Calculated properties

formula; space group; functional; remark; lowest optical-branch frequency at the BZ center (negative for an imaginary mode) [1/cm]
orthorhombic intermetallic Ni5In; Cmmm, no. 65; PET-OMat-S (machine-learned potential); -; 125.0
hexagonal intermetallic CaPt2In; P6_3/mmc, no. 194; SevenNet-0 (machine-learned potential); -; 38.05
hexagonal La3PdSn3Ge2 (lanthanum palladium tin germanide); P-62m, no. 189; DFT (PBEsol); -; -33.57
tetragonal CaMnRuGe2 (calcium manganese ruthenium germanide); I-4m2, no. 119; PET-OMat-S (machine-learned potential); -; 104.2
tetragonal intermetallic TiRuAgAl; I-4m2, no. 119; PET-OMAD-S (machine-learned potential); -; 124.8
hexagonal intermetallic MoCo2; P6_3/mmc, no. 194; DFT (PBEsol); -; 71.54
BaPdP; I41md; DFT (PBEsol); -; 83.62
monoclinic InMnI3 (indium manganese iodide); C2/m, no. 12; DFT (PBEsol); not the ground state; 22.88
tetragonal intermetallic Hf5NbRu4; P4/mmm, no. 123; PET-OMAD-S (machine-learned potential); -; 45.88
tetragonal intermetallic GaSn2Bi; I-42d, no. 122; MACE-MPA-0 (machine-learned potential); -; 26.94
tetragonal intermetallic RuNiCuAl2; I4mm, no. 107; DFT (PBEsol); -; 143.4
rhombohedral MnHgTe2 (manganese mercury telluride); R-3m, no. 166; DFT (PBEsol); -; 36.40
Sc4BBr3Cl2; C2/m; DFT (PBEsol); -; 68.81
orthorhombic intermetallic Ti5TaRu6; Immm, no. 71; PET-OMat-S (machine-learned potential); -; 127.6
ZrRhPdAl; I-4m2; PET-OMat-S (machine-learned potential); -; 98.75
rhombohedral FeRh4Si2 (iron rhodium silicide); R-3m, no. 166; DFT (PBEsol); -; 144.0